A sheet of InTaS2Se2 (Pm) (1 layer) was studied in vdW-DF-cx (remark: doubtful), where its valence band maximum below the vacuum level equals 5.79 eV.
A two-dimensional crystal of BiSb3Se2S4 was studied in GGA-PBEsol, where its valence band maximum below the vacuum level equals 5.85 eV.
Within PBE+D3(BJ), a two-dimensional crystal of ordered BiSbS1.5Te1.5 is found to have a valence band maximum below the vacuum level of 5.41 eV.
The (100) surface of NaLiC2 (Imm2) (8.1 Å film) was studied in GGA-PBE, where its valence band maximum below the vacuum level equals 4.62 eV.
A two-dimensional crystal of ordered WTe0.25Se1.75 was studied in GGA-PBEsol (remark: doubtful), where its valence band maximum below the vacuum level equals 4.95 eV.
the tetragonal Pb3SSeTe(1 0 0) surface (I4mm) (8.7 Å thick) was studied in GGA-PBE, where its valence band maximum below the vacuum level equals 4.59 eV.
the rhombohedral ordered In0.2Ga0.8As(11-20) surface (R3m) (8.1 Å thick) was studied in HSEsol, where its valence band maximum below the vacuum level equals 5.38 eV.
A two-dimensional crystal of trigonal ordered In0.5Al0.5Se0.5Te0.5 (P3m1) (3-layer slab) was studied in r²SCAN (remark: doubtful), where its valence band maximum below the vacuum level equals 5.70 eV.